ordered Rb$_{0.5}$K$_{1.5}$NaAs in P3m1, (11$\bar{2}$0) slab, film thickness 10.6 Å by HSE06 hybrid DFT => electron affinity χ 2.35 eV
RhAlCl$_6$, $\mathrm{Pt_{Rh}}$ center in a sheet, 1 out of 4 by r2SCAN meta-GGA => electron affinity χ 5.26 eV
Li$_2$SnF$_6$ in P4$_2$/mnm, (001) slab, film thickness 18.4 Å by LAK => electron affinity χ 2.88 eV
ordered Hf$_{0.8}$Ti$_{0.2}$S$_{0.2}$Se$_{1.8}$ in Cm, freestanding sheet, thickness of 2 layers by HSE06+D3 => electron affinity χ 5.05 eV
LaHBr$_2$ in P6$_3$/mmc, freestanding sheet, thickness of 2 layers by r2SCAN+rVV10 => electron affinity χ 3.10 eV
BaMgF$_4$ in Cmcm, (010) slab, film thickness 21.6 Å by HISS+SOC => electron affinity χ 0.82 eV
La$_2$PbI$_2$ in P$\bar{3}$m1, freestanding sheet, thickness of 2 layers by HSE06+D3(BJ) => electron affinity χ 4.05 eV
PbO2 in C2/m, (110) surface, 8.8 Å film by HSE06 hybrid DFT => electron affinity χ 6.43 eV
KTe in P6$_3$/mmc, (11$\bar{2}$0) slab, film thickness 11.1 Å by HSE12 => electron affinity χ 2.37 eV
BaAuBiSe3 in P21/m, (010) surface, 4.2 Å film by SCAN+rVV10 (remark: doubtful: the cells may differ in a second way, such as a distortion that only some of them made, so their differences needn't come from the stated change) => electron affinity χ 3.31 eV
KTlCdSnTe$_4$ in I222, (001) slab, film thickness 12.7 Å by HSEsol => electron affinity χ 4.10 eV
ilmenite-type CaSnO$_3$, (11$\bar{2}$0) slab, film thickness 5.5 Å by r2SCAN meta-GGA => electron affinity χ 3.44 eV
Pb5STe4 in R-3m, (11-20) surface, 4.5 Å film by DFT (PBEsol) => electron affinity χ 3.54 eV
Rb$_2$TeO$_2$F$_4$ in I4/m, (101) slab, film thickness 20.4 Å by r2SCAN meta-GGA => electron affinity χ 2.59 eV
ordered Hf$_{0.5}$Zr$_{0.5}$SnS$_4$ in I$\bar{4}$m2, (100) slab, film thickness 4.2 Å by DFT (PBEsol) => electron affinity χ 4.54 eV
BiSbTe$_3$, $\mathrm{Bi_{Sb}}$[0] center in a sheet, 20-atom supercell by r2SCAN meta-GGA => electron affinity χ 4.29 eV
RbCaSb in P4/nmm, (100) slab, film thickness 8.0 Å by DFT (PBEsol) => electron affinity χ 2.72 eV
RbAgS$_3$, film with its surfaces parallel to the (001) planes, ~10 Å thick, indexed on the ordered crystal's axes by DFT (PBEsol) => electron affinity χ 3.26 eV
LaBrI$_2$ in P2$_1$/m, (001) slab, film thickness 7.5 Å by WC => electron affinity χ 3.74 eV
YGaN$_2$ in P3m1, (11$\bar{2}$0) slab, film thickness 7.0 Å by HSEsol => electron affinity χ 1.86 eV
ordered InP$_{0.8}$Sb$_{0.2}$ in Imm2, (010) slab, film thickness 10.6 Å by DFT (PBEsol) => electron affinity χ 4.23 eV
CsYMnBr6 in P312, (11-20) surface, 14.0 Å film by r2SCAN+rVV10 => electron affinity χ 3.28 eV
LiSrP in P6$_3$/mmc, (11$\bar{2}$0) slab, film thickness 4.3 Å by rVV10 => electron affinity χ 2.47 eV
SrOs$_2$O$_6$ in P$\bar{3}$1m, (11$\bar{2}$0) slab, film thickness 10.6 Å by DFT (PBEsol) (remark: doubtful: the cells may differ in a second way, such as a distortion that only some of them made, so their differences needn't come from the stated change) => electron affinity χ 4.64 eV
CsScCdCl$_6$ in P312, (11$\bar{2}$0) slab, film thickness 10.0 Å by DFT-LDA => electron affinity χ 4.38 eV
CdBr2 in R-3m, sheet, 2 layers by HSE06+D3 => electron affinity χ 3.76 eV
ordered PbS$_{0.5}$Se$_{0.25}$Te$_{0.25}$ in R$\bar{3}$m, (10$\bar{1}$0) slab, film thickness 5.0 Å by HSE06 hybrid DFT => electron affinity χ 3.72 eV
KPF$_6$ in R$\bar{3}$, (11$\bar{2}$0) slab, film thickness 7.3 Å by GAM => electron affinity χ 1.66 eV
ordered Ga$_{0.6}$Al$_{0.4}$P in C2, (100) slab, film thickness 17.2 Å by HSE06 hybrid DFT => electron affinity χ 3.28 eV
In$_3$P$_2$As in C2, (100) slab, film thickness 6.3 Å by PBEsol+D3 => electron affinity χ 4.45 eV
FeBi$_2$HfO$_6$ in P2$_1$/c, (010) slab, film thickness 12.0 Å by r2SCAN+rVV10 => electron affinity χ 3.33 eV
BaRhTeO$_6$, film with its surfaces parallel to the (11$\bar{2}$0) planes, ~8 Å thick, indexed on the ordered crystal's axes, outermost O replaced by Se by r2SCAN meta-GGA (remark: doubtful: the cell isn't fully relaxed) => electron affinity χ 5.40 eV